Calculations on trigonal ScInAl2O6 (space group #164) with LAK (remark: doubtful: it includes the strain energy of another functional's geometry) yield an E_f of -3.13 eV atom⁻¹.

With MACE-MPA-0 (machine-learned potential), we obtain for orthorhombic In3GaN3Sb (space group #25) an E_f of 0.09 eV atom⁻¹.

With r2SCAN+rVV10, we obtain for hexagonal MoSeTe (space group #187) an E_f of -0.49 eV atom⁻¹.

Calculations on trigonal TiMoSTe3 (space group #156) with rev-vdW-DF2 yield an E_f of -0.63 eV atom⁻¹.

With LDA, we obtain for tetragonal Al5YN6 (space group #123) an E_f of -1.47 eV atom⁻¹.

Calculations on orthorhombic Pd3Au2CuSn2 (space group #25) with rVV10 (remark: doubtful: it includes the strain energy of another functional's geometry) yield an E_f of -0.18 eV atom⁻¹.

With PET-OMat-S (machine-learned potential), we obtain for SrMgTa2N4 (space group I-4m2) an E_f of -0.77 eV atom⁻¹.

With PBE+U, we obtain for triclinic Na4VF7 (space group #1) an E_f of -2.98 eV atom⁻¹.

With SevenNet-0 (machine-learned potential), we obtain for CdIn2GeO4 (space group P-3m1) (remark: doubtful: it includes the strain energy of another functional's geometry) an E_f of -0.90 eV atom⁻¹.

With LDA, we obtain for cubic Ca4GeBr4 (space group #215) an E_f of -1.55 eV atom⁻¹.

With r2SCAN, we obtain for orthorhombic PbSnSSe (space group #25) (remark: doubtful: it includes the strain energy of another functional's geometry) an E_f of -0.54 eV atom⁻¹.

Calculations on Cd2InPO2 (space group I4/mmm) with PBEsol yield an E_f of -0.51 eV atom⁻¹.